1. gas-phase reaction Si(OCH3)3(CH2CH2CH3) + Si(OH)(OSiH3)3 → Si(OCH3)2(CH2CH2CH3)(OSi(OSiH3)3) + CH3OH, second reactant: a molecular model of a lone silanol; surface modeled: silica: r²SCAN-D4//ωB97X-D3(BJ) (remark: not checked against measurements) ΔH_rxn at 298 K -36.2 kJ/mol
2. atomic F adsorbed on GaN(0001), with three Cl for every four top Ga atoms, adsorbate loading of 0.95 per nm²: ωB97M-V//r²SCAN+rVV10 (remark: not checked against measurements; the slab has an unscreened polarization field; at best metastable, as a reacted form is lower in r2SCAN+rVV10) adsorption energy, defined as E(adsorbate/surface) − E(surface) − E(free adsorbate) -1.98 eV, adsorption energy E_ads, with ½ E(F₂) as the adsorbate reference -1.16 eV
3. amorphous SiO2 with 4.1 OH per nm², reaction O-[C5H15N2Si]* + MoCl5 → O-MoCl4* + [C5H15N2Si]Cl at a full inhibitor layer of tris(dimethylamino)(methyl)silane (bound by SiMe(NMe2)3 + H* → SiC5H15N2* + C2H7N; 1.4 per nm²), 1.45 nm² cell, gas at 10 Pa: transition-state theory on optB88-vdW//r²SCAN+rVV10 (remark: not checked against measurements; one patch of a glass that a learned potential made; the adsorbed precursor is ionized, so this holds only at about one per cell; the slab has a lower form; with estimated vibrations) lg(r_net / s⁻¹) per site, competing pathways excluded, T = 250 °C -11.2, lg(r_net / s⁻¹) per site, competing pathways excluded, T = 400 °C -8.9, lg(r_net / s⁻¹) per site, competing pathways excluded, T = 550 °C -7.3
4. amorphous gallium-zinc oxide (5:1 Ga:Zn), Zn atom (bonded to 4 O; to 5 O without the defect; 2.43 Å from the defect) at interstitial H (charge +1; as a hydroxyl; nearest metals Ga at 2.3 Å, Ga at 2.4 Å, Zn at 2.4 Å, Ga at 2.7 Å and Ga at 2.8 Å): HSE06 on r²SCAN geometries (remark: such values missed their lab check; a learned potential made the glass) ⁶⁷Zn quadrupolar coupling constant C_Q -21.7 MHz
5. NiSi [Pnma], free-standing 0.67 nm thick (010) film, 4 atomic layers, with 3.5 O atoms/nm² adsorbed in an ordered layer on the top face: DFT-r2SCAN adsorption height of O relative to the highest film atom 0.94 angstrom, smallest O adatom–Si nearest-neighbour separation 1.71 angstrom
6. CNH₂/β-Mo₂N(001) (mixed Mo/N termination): rev-vdW-DF2 (remark: this method missed its lab check) E_form (ref. CH₄(g), NH₃(g), H₂(g)) 0.38 eV
7. Mo (molybdenum) [Im3̄m, No. 229], under uniaxial compression along [110], all other stress components relaxed: DFT-r2SCAN true compressive stress at 0.8% compression 2.36 GPa, true compressive stress at 2% compression 6.18 GPa, true compressive stress at 4% compression 12.6 GPa, true compressive stress at 6% compression 19.1 GPa, true compressive stress at 8% compression 25.2 GPa, true compressive stress at 10% compression 30.0 GPa
8. dimerized Si(100) (2×1) with a monolayer of H, one on each dimer atom, C atom (in CH3In; bonded to 3 H and In) of reacted InMe3 (split into CH3In (on Si) and 2 × CH3 (on Si)), coverage = 0.85/nm2: HSE06 ΔSCF on r²SCAN+rVV10 geometries (remark: not checked against measurements; other products may be lower) C 1s binding energy shift with respect to C bound to 3 H and one In in gaseous trimethylindium -1.05 eV
9. gaseous MnO2Cl⁻, quartet, anion of: chlorodioxomanganese: ωB97X-D3(BJ) (remark: a ground state's spin is unsure) central atom–ligand distance d(Mn–O) 1.612 angstrom, internuclear separation R(Mn–Cl) 2.231 angstrom, Cl–Mn–O interatomic angle 120 degrees, θ(O–Mn–O) 120 degrees
10. gas-phase ion-pair formation e⁻ + Hf(NHMe)4 → Hf(NHMe)3⁺ + NHMe⁻ + e⁻: B2GP-PLYP-D3(BJ)//ωB97X-D3(BJ) (remark: not checked against measurements) 0 K thermochemical limit for the reaction 9.35 eV
11. Mo + Ag system (two neutral atoms in free space), lowest electronic state found, head-on collision, vs. center-of-mass energy: scalar-relativistic MP2 (remark: not checked against measurements; less sure, as one determinant describes the pair poorly) closest-approach distance at 3 eV 1.924 angstrom, closest-approach distance at 10 eV 1.692 angstrom, closest-approach distance at 3000 eV 0.4914 angstrom
12. Br-covered NiAl(110) at a coverage of 17.3 Br atoms/nm², starting from the clean surface, reaction 1/2 Br2(g) → Br(surface), 0.92 nm² slab cell: r²SCAN+rVV10 (remark: this method missed its lab check; a rebuilt layer, which a real surface needn't reach) mean ΔE_rxn from zero up to this coverage -1.42 eV, mean ΔE_rxn from 13.0 nm⁻² up to this coverage -0.76 eV
13. free-standing HfO₂ slab (parent phase: antipolar orthorhombic Pbca, orientation: (001), cation layers: 2), indices in the a, b, c = 10.0, 5.2, 5.0 Å setting, adsorbate-free: r²SCAN+rVV10 (remark: not checked against measurements; the film left that phase as it relaxed, and what it became depends on the search) excess stress per surface in the direction of the 5.21 Å cell edge (positive values tensile) 1.35 N/m, excess stress per surface transverse to the 5.21 Å cell edge (positive values tensile) 0.43 N/m, excess shear stress per face along the 5.21 Å cell edge (absolute value) 5.03 N/m
14. amorphous InGaZnO4 (cooled at 3 K/ps), Zn atom (bonded to 4 O at 1.98 to 2.00 Å), defect-free, quenched sample 7: HSE06 on r²SCAN geometries (remark: such values missed their lab check; a learned potential made the glass) ⁶⁷Zn quadrupolar coupling constant C_Q -14.0 MHz
15. perovskite BaTiO₃:Sc,Ta (1 Sc_Ti + 1 Ta_Ti per 8 f.u.), lowest-energy config. found, stress = 0, SG Cm, pseudocubic a ≤ b ≤ c: DFT (LDA) (remark: the same calculation in PBEsol on the r2SCAN+rVV10 structure missed its lab check) electronic contribution to the permittivity along a 5.90, relative permittivity at optical frequencies for E ∥ b 5.90, ε_∞ along c 5.68
16. CH₃N(C)CH₂CHNC(a) → CH₃N(C)CH₂CH(a) + CN(a), CoAl(110), Al/Co termination: harmonic transition-state theory on rev-vdW-DF2 (remark: this method missed its lab check on barriers) lg(k_fwd/s⁻¹) at 200 °C 4.4, lg(k_fwd/s⁻¹) at 300 °C 5.9, lg(k_fwd/s⁻¹) at 400 °C 7.0
17. regular O atom near the a-HfO₂/a-InGaZnO₄ interface, 4.1 Å into the amorphous InGaZnO4 from interface 2, total charge +1, reaction: O-H → H on another O, sought towards the channel's middle: DFT-HSE06 (remark: one path at one site in one model; not checked against measurements) ΔE‡ (forward) 0.69 eV
18. vacuum-separated ZrO₂ (011) slab containing 8 cation planes and constructed from the non-centrosymmetric orthorhombic structure (space group Pca2_1), c-axis polarization, 1 HF added to each side of the slab, in-plane cell area 38 Å²: one-shot HSE06 on r²SCAN+rVV10 orbitals and geometries (remark: not checked against measurements) E_rel of the parent crystal (reference: bulk monoclinic P21/c) 62.4 meV per cation
19. Ca-Ti codoped zincblende AlN with 8.33% and 8.33% of the cations replaced, respectively, 0 GPa, Al₄₀Ca₄Ti₄N₄₈ quasirandom supercell, single configuration: DFT-r2SCAN (remark: not checked against measurements) lattice parameter a 4.458 angstrom
20. monoanion [Zr(C₂O₄)(OH)₃(H₂O)]⁻ in water solution, octahedral, singlet, ligand bound by 2 carboxyl O; ligand, in any protonation state: oxalate: B3LYP-D4/C-PCM with 12 explicit outer waters average bond distance between Zr and the carboxyl O of the ligand 2.221 angstrom, average Zr–O(hydroxide) bond length 2.027 angstrom, average Zr–O_w bond distance 2.271 angstrom, count of donated hydrogen bonds to outer-sphere water 5, number of H-bonds accepted by the solute from the outer waters 8
21. ferroelectric lithium tantalate, B-for-Ta substitution: DFT-HSE06 (remark: a charge may not be stable; the carriers may be the host's own; the host's gap is unsure) (3+/4+) charge transition level above the VBM 0.14 eV, (3+/4+) charge transition level below the CBM 5.34 eV
22. wurtzite Al₀.₆₇Sc₀.₃₃N with Ti on 8.33% of the cation sites and C on 8.33% of the anion sites, 0 GPa, Al₂₈Sc₁₆Ti₄C₄N₄₄ quasirandom supercell, single configuration: DFT-r2SCAN (remark: the same calculation in r2SCAN+rVV10 missed its lab check) high-frequency dielectric constant perpendicular to the c axis 5.55, ε_∞,∥ 5.92
23. hexagonal lanthanum oxide [P3̄m1, No. 164], H–N complex (Hᵢ–N_O), global-minimum configuration found for each charge state: DFT-r2SCAN (remark: the pair may not be bound; not checked against measurements) (2-/0) charge transition level above the VBM 3.34 eV, pressure coefficient of ε(0/-2) − E_V 4 meV/GPa, pressure coefficient of the (0/-2) transition level relative to the conduction band, as depth below the CBM -3 meV/GPa
24. gas-phase reaction SiMe(OH)3 → Si(OH)3 + Me: ωB97M(2)//PBE0-D3(BJ) bond dissociation enthalpy at 298 K 411.8 kJ/mol
25. zinc-blende GaAs [F-43m], vacancy of As, net spin 0 μB at charge +3 and 1 μB at charge +2: DFT-HSE06 (remark: one charge is never the lowest (negative U)) mass-weighted displacement ΔQ between charge states +3 and +2 4.94 amu^½ Å, maximum atomic displacement between charge states +3 and +2 0.31 angstrom
26. clean TiN(100) surface, reaction Zr(NMe2)4 → Zr(NMe2)3* + NMe2* (Zr(NMe2)4 = tetrakis(dimethylamido)zirconium), 1.16 nm² periodic slab, gas held at 10 Pa: transition-state theory on r²SCAN+rVV10 (remark: this method missed its lab check on sticking probabilities; crowded by its periodic images; with estimated vibrations) log10 of the attempt frequency for reaction from the adsorbed state in s⁻¹ at 250 °C 12.3, log10 of the forward rate constant from the adsorbed state (s⁻¹) at 250 °C 1.7
27. NH₂* on Ru(0001) at an EtCp precoverage of 1.9 nm⁻², slab cell with a surface area of 1.59 nm²: r²SCAN+rVV10//rev-vdW-DF2 (remark: the same calculation in rev-vdW-DF2 missed its lab check on clean surfaces) formation energy relative to NH₃(g) and H₂(g) -0.57 eV
28. amorphous Al2O3 with 7.2 OH per nm², reaction O-H* + HfCl4 → O-HfCl3* + HCl at a full inhibitor layer of ethanol (bound by EtOH + OH* → C2H5O* + H2O; 5.4 per nm²), less one molecule per cell,, 1.11 nm² cell, gas at 10 Pa: transition-state theory on optB88-vdW//r²SCAN+rVV10 (remark: not checked against measurements; one patch of a glass that a learned potential made; the slab has a lower form; with estimated vibrations) Arrhenius activation energy at 250 °C, relative to the adsorbed state 0.98 eV, log10 of the forward rate constant from the adsorbed state (s⁻¹) at 250 °C 3.7, log10(k_−1/s⁻¹) for the reverse step at 250 °C 11.9, log10 of the reaction probability per surface collision at 250 °C -0.1
29. adsorbed Ta(CH₃O)₃(NH₂) species on the N-terminated (101̄1) facet of ε-phase TaN: rev-vdW-DF2 adsorbate Ta–N bond length 2.18 angstrom
30. the bcc Ta(110) / fcc Rh(111) junction, listed from the bottom up, matched at 9:11 surface cells, strained by up to 0.3%, each crystal's close-packed rows turned from the last one's by 5°: DFT-r2SCAN (remark: an idealized interface) Ta–Rh interlayer distance (Ta below, Rh above) 2.21 angstrom, minimum interatomic distance d_min between the lower Ta slab and the upper Rh slab 2.58 angstrom
31. β-silicon nitride, O–C complex (O_N–C_Si), -2 charge state, spin-1/2, at the N site with 3 Si neighbors at an average distance of 1.74 Å, near-C1 symmetry: PBEsol on HSE06 geometries total spin population on the C atoms 0.63 electrons, total spin population on the N atoms 0.22 electrons, total spin population on the O atoms 0.03 electrons, total spin population on the Si atoms 0.12 electrons
32. wurtzite zinc oxide, Zr-for-Zn substitution, charge +2, atom: Zn with 4 O at 1.93 to 2.08 Å, 3.3 Å from the defect: HSE06 ΔSCF on r²SCAN geometries (remark: such values missed their lab check, which had only other elements) ΔE_B(Zn 2p) relative to the perfect crystal 1.07 eV